Calculated properties

## bare Cu(111), reaction Hf(NEtMe)4 → Hf(NEtMe)3* + NEtMe* (Hf(NEtMe)4 = tetrakis(ethylmethylamido)hafnium) at a full inhibitor layer of butylphosphonic acid (bound by BuPO3H2 → PC4H10O3* + ½ H2; 5.4 per nm²), less one molecule per cell,, 1.48 nm² cell, gas at 10 Pa
transition-state theory on optB88-vdW//r²SCAN+rVV10 results
remark: not checked against measurements; a surface atom is drawn up, over an unknown barrier; from a constrained structure, not a true saddle; the final products' energy is unknown; the inhibitors move aside, over an unknown barrier; the reference layer relaxed to a lower form; with estimated vibrations
common logarithm of the net per-site reaction rate in s⁻¹ at 150 °C, competition from other reactions ignored: -36.6
common logarithm of the net per-site reaction rate in s⁻¹ at 250 °C, competition from other reactions ignored: -30.7
common logarithm of the net per-site reaction rate in s⁻¹ at 350 °C, competition from other reactions ignored: -26.7

## CHOH adsorbed on Mo(110) precovered with 8.9 Cl per nm², 1.12 nm² cell
rev-vdW-DF2 results
remark: this method missed its lab check on clean surfaces; an adsorbed state may be short-lived
adsorption energy difference from the bare surface (positive if weaker): 1.25 eV

## gas-phase reaction SnCl3I → SnCl2I + Cl
ωB97M-V//PBE0-D3(BJ) results
bond dissociation enthalpy, ΔH_298: 342.6 kJ/mol
reaction free energy at 298 K and 1 bar: 299 kJ/mol
reaction free energy at 500 K and 1 bar: 268 kJ/mol
reaction free energy at 700 K and 1 bar: 237 kJ/mol

## the reaction CH2C(C)CH2* → CH2CCH2* + C* on Al-terminated θ-CuAl2(001)
harmonic transition-state theory on rev-vdW-DF2 results
remark: this method missed its lab check on barriers; the surface itself rearranges; the saddle has no imaginary mode on a rigid slab; a much lower path may exist
log10(kf/s⁻¹) at 200 °C: -5.3
log10(kf/s⁻¹) at 300 °C: -2.0
log10(kf/s⁻¹) at 400 °C: 0.2

## amorphous Al2O3 with 7.2 OH per nm², Mg atom (bonded to 2 C, and to 4 O of the surface) of intact adsorbed MgCp2, coverage 0.90 per nm²
HSE06 ΔSCF on r²SCAN+rVV10 geometries results
remark: not checked against measurements; one small patch, and a learned potential made the glass; the surface is metastable, as it has a lower form; partly dissociated, with a bond stretched by over 18%; a bond of the surface opens
core-level Mg 2p3/2 binding-energy shift (relative to Mg bonded to 10 C in gaseous MgCp2): -1.05 eV

## hydroxylated α-cristobalite SiO2(101) (single silanols, 4.9 OH/nm²), C atom (in C4H13MoN2; bonded to 3 H and N; 2.5 Å above the adsorbate-free surface's top heavy atom; one of 2 alike) of the adsorbed product of the step O-Mo(NMe2)3* → O-MoH(NMe2)2* + MeN=CH2 (earlier: Mo(NMe2)4 binds at O-H and loses NMe2 as HNMe2), surface coverage 0.61 nm⁻²
r²SCAN+rVV10 results
remark: not fully relaxed in its magnetic state; the product may have lower forms
distance from C to its nearest bonded H neighbour: 1.09 Å
maximum C–H bond length: 1.10 Å
r(C-N): 1.46 Å

## amorphous Si3N4 with 4.3×10¹⁴ cm⁻² NH2 and 4.3×10¹⁴ cm⁻² NH, reaction N-H* + ZrCp(NMe2)3 → N-Zr(C5H5)(NMe2)2* + HNMe2 (ZrCp(NMe2)3 = (cyclopentadienyl)tris(dimethylamido)zirconium), lateral cell area: 1.16 nm²
r²SCAN+rVV10 results
remark: one patch of a glass that a learned potential made; the slab has a lower form
H–N separation at the saddle point for the bond that forms: 1.35 Å
Zr–N separation at the saddle point for the bond that forms: 2.59 Å
dTS(N–H) of the bond cleaved in the reaction: 1.25 Å
dTS(Zr–N) of the bond cleaved in the reaction: 2.29 Å
lower bound on the imaginary frequency along the reaction coordinate at the transition state: 968 cm⁻¹
ZPE correction to ETS (reference: separated reactants): -0.02 eV

## 4H-silicon carbide, interstitial Ti (Ti_i), 4H polytype, charge +1, spin 3/2, about C3v symmetry, nucleus: C with 4 Si at 1.84 to 1.98 Å and 1 Ti at 2.12 Å, 2.12 Å from the atom with the most spin, mean of 3 alike
PBEsol on HSE06 geometries results
isotropic ¹³C hyperfine coupling constant: -1.27 MHz
anisotropic ¹³C HFC A_aniso (A∥ = A_iso + 2A_aniso): -1.25 MHz
integrated spin magnetization in the atom's Voronoi volume: 0.144 electrons

## amorphous HfO2 with 6.7 OH per nm², reaction O-H* + Ru(tmm)(CO)3 → O-Ru(CO)3(tmm·H)* (Ru(tmm)(CO)3 = tricarbonyl(trimethylenemethane)ruthenium) at a full inhibitor layer of butanethiol (bound by BuSH + OH* → C4H9S* + H2O; 3.3 per nm²), 1.19 nm² cell
rev-vdW-DF2//r²SCAN+rVV10 results
remark: not checked against measurements; one patch of a glass that a learned potential made
energy change of reaction from isolated reactants to adsorbed products: 1.01 eV

## surface reaction AlHCl_ads → AlH_ads + Cl_ads on NiAl(110), Al/Ni termination
harmonic transition-state theory on RPBE//rev-vdW-DF2 results
remark: the saddle has no imaginary mode on a rigid slab
log10(kf/s⁻¹) at 200 °C: 3.1
log10(kf/s⁻¹) at 300 °C: 4.8
log10(kf/s⁻¹) at 400 °C: 5.9
common logarithm of the rate constant of the back reaction in s⁻¹ per site, at 300 °C and unit coverages: 12.2

## CHD* on Ru(10-15), chd: 1,3-cyclohexadiene
r²SCAN+rVV10//rev-vdW-DF2 results
remark: the same calculation in rev-vdW-DF2 missed its lab check
binding energy to the surface (negative if bound): -3.44 eV
formation energy w.r.t. CH4(g) + H2(g): 3.96 eV

## fcc Ir(001)/Ir(001) interface with 6.8 × 10¹⁴ O atoms/cm² between the two sides, stack order bottom → top, close-packed rows ∥
PBEsol + Landauer transport results
remark: the same calculation in r2SCAN missed its lab check on sharp joins of pure metals; an idealized interface
specific resistance: 0.389 fΩ m²
average reflection probability R: 44.2 %
ballistic Landauer conductance per unit area: 1.137 ×10¹⁵ S/m²

## gaseous FeF2(CO)4, name: tetracarbonyldifluoroiron
binary-encounter-Bethe (BEB) theory on Hartree-Fock orbitals with an ωB97M-V threshold results
remark: not checked against measurements; Hartree-Fock's electronic state may differ from DFT's; a ground state's spin is unsure
σ_ion (total, electron impact, 10 eV): 0.0274 Å²
σ_ion (total, electron impact, 12 eV): 0.140 Å²
σ_ion (total, electron impact, 15 eV): 0.444 Å²
σ_ion (total, electron impact, 20 eV): 1.91 Å²
σ_ion (total, electron impact, 30 eV): 6.32 Å²
σ_ion (total, electron impact, 50 eV): 11.3 Å²

## nickel monosilicide (space group Pnma, orthorhombic), chemical (antisite) disorder, chemical long-range order 0.75 on a scale from 0 for random to 1 for ordered
r²SCAN on PBEsol geometries results
remark: the lattice partly rebuilt itself on relaxing; a cell changed shape, which a film might not allow; not fully relaxed
approximate Ni share of the projected DOS at the Fermi level: 82 %
approximate Si share of the projected DOS at the Fermi level: 17 %

## atomic Cl adsorbed on TiN(111), with a full layer of O in the places of the next N, coverage of 1.08 nm⁻²
vdW-DF2 results
remark: not checked against measurements; an idealized termination; a bond of the surface opens
ΔE_ads (negative means binding): -3.91 eV
adsorption energy E_ads, with ½ E(Cl2) as the adsorbate reference: -2.78 eV

## interface model of monoclinic HfO2(001) on a-SiO2, Hf atom (bonded to 7 O at 2.00 to 2.22 Å; 2.6 Å from the defect's centre; 1.5 Å into the monoclinic HfO2 from the interface) at interstitial H (charge +1; 0.4 Å into the amorphous SiO2 from the interface) in a stack
r²SCAN ΔSCF on HSE06 geometries results
remark: atoms' shifts narrowly missed their lab check; one small model of the interface; the frozen core made Hf's shifts 21% too large in test molecules
ΔEB(Hf 4f) relative to the same atom in the defect-free system: 0.75 eV